PET-MAD-S 1.6 (machine-learned potential) predicts that monoclinic BaCl5La (C2/c) (remark: without LO-TO splitting) has an ω_max(Γ) of 243 cm-1.

TASK predicts that InGaAl2N4 (P-42m) (-1% biaxial strain in the (001) plane) has a calculated band gap of 3.08 eV.

HSE06 hybrid DFT gives rhombohedral Au3RbSi (R3m) a calculated band gap of 0.26 eV.

r2SCAN+SOC gives monoclinic Al3GaN3P (Cm) an atomic volume of 12.9 Å^3/atom.

r2SCAN meta-GGA gives GaAlP2 (C2/m) an atomic volume of 20.7 Å^3/atom.

r2SCAN+D3(BJ) gives triclinic Ga4H4S3Te (P1) (remark: doubtful: the cell and its end members may not have kept one structure) a mixing energy relative to GaSH and GaTeH in the P1 structure of 25.39 meV/atom.

HSE06 hybrid DFT predicts that tetragonal NiPdPt8 (P4/m) ((001)-plane biaxial strain: +0.8%) has a magnetic moment of 0.55 Bohr magnetons per atom.

PET-OMat-S (machine-learned potential) gives rhombohedral O6Pb3Sn (R-3) (remark: without LO-TO splitting) an ω_max(Γ) of 598 cm-1.

r2SCAN meta-GGA gives TaFe2Rh (I4/mmm) (on the lattice of CrFe2Rh) a DOS within ~0.2 eV of E_F of 0.735 states/eV per atom, an average band velocity magnitude at E_F of 3.628 10⁵ m/s, a spin polarization near the Fermi level of -63.40 % and a maximum atom-resolved spin moment of 2.502 μ_B.

DFT (PBEsol) gives orthorhombic AuBr3Na4 (Cmmm) an average electron effective mass of 0.33 m₀.

SevenNet-0 (machine-learned potential) predicts that triclinic Cr2MnS4 (P-1) (remark: doubtful) has a ΔE_f of -0.70 eV per atom.

DFT (PBEsol) predicts that RbLaSTe (R3m) has an average electron effective mass of 0.61 m₀.

HSE06 hybrid DFT gives rhombohedral AgBr3 (R-3m) a calculated band gap of 1.55 eV.

PBEsol+D3(BJ) predicts that tetragonal As4BeGe2Zn (I-42m) (remark: doubtful: it includes the strain energy of another functional's geometry) has a ΔE_f of -0.08 eV per atom.

r2SCAN meta-GGA gives rhombohedral GaI6In2Na (R-3) an average electron effective mass of 2.26 m₀.

AM05 gives B4AlSb3As2 (Imm2) (+2.25% uniaxial strain along [001]) a DOS within ~0.2 eV of E_F of 0.088 states/eV per atom.

rVV10 gives orthorhombic Ca3N3Ta (Cmcm) (remark: doubtful: it includes the strain energy of another functional's geometry) a ΔE_f of -1.22 eV per atom.

HSE12s gives orthorhombic CdCu2S2SnTe2 (Fmm2) a calculated band gap of 0.63 eV.

r2SCAN+D3(BJ) gives tetradymite-type Bi2SeTe2 (+3.6% shear, axes [11-20] and [1-100]) a strain energy E_s of 3.747 meV/atom and a shearing stress of 1.013 GPa.

r2SCAN+rVV10 gives rhombohedral Sc2Se4Sn (R-3m) an atomic volume of 25.1 Å^3/atom.

SevenNet-l3i5 (machine-learned potential) gives tetragonal CuNb3Ru4 (I4/mmm) (biaxially strained by -3.6% in the (001) plane, cell otherwise fixed) a lowest optical phonon frequency at Γ (imaginary shown as negative) of 74.66 cm-1.

DFT (PBEsol) gives orthorhombic AlO8ScTa2 (Imm2) an average electron effective mass of 0.87 m₀.

DFT (PBEsol) gives tetragonal AlFePtTi (I-4m2) an atomic volume of 13.5 Å^3/atom.

r2SCAN meta-GGA predicts that NbPt2Ni (C2/m) has a magnetic moment of 0.22 Bohr magnetons per atom.

r2SCAN meta-GGA gives hexagonal Cu2In3Sc (P6/mmm) an atomic volume of 19.8 Å^3/atom.

PET-MAD-S 1.6 (machine-learned potential) gives trigonal Al6AsN2P3 (P3m1) a K_0 of 97 GPa.

DFT-LDA gives rhombohedral AlBiLiO6Sc (R3) an average electron effective mass of 0.43 m₀.

HSE06 hybrid DFT predicts that tetragonal Cl4Cs2Yb (I4/mmm) (at 4.5 gigapascals) (remark: doubtful) has a cell parameter a of 5.174 angstrom, an average nearest-neighbour interatomic distance of 2.786 angstrom, a minimum first-shell distance around Cl of 2.587 angstrom and a distance from Cl to its farthest first-shell neighbor of 2.687 angstrom.

DFT (PBEsol) predicts that monoclinic Mo2Nb5V (C2) has an atomic volume of 16.4 Å^3/atom.

PET-MAD-S 1.6 (machine-learned potential) predicts that rhombohedral BaBiO3 ((11-20)-plane biaxial strain: +1.5%) has a mean in-plane stress (negative in compression) of 1.912 GPa.

PBEsol+SOC gives NdInOSe2 (P4/nmm) (at 3 GPa) a DOS within ~0.2 eV of E_F of 1.173 states/eV per atom, a maximum atom-resolved spin moment of 2.726 μ_B and a maximum on-site orbital magnetic moment (absolute value) of 2.120 μ_B.

HISS gives trigonal GeSb4Se7 (P-3m1) (+3% shear, axes [1-100] and [0001]) a calculated band gap of 0.48 eV.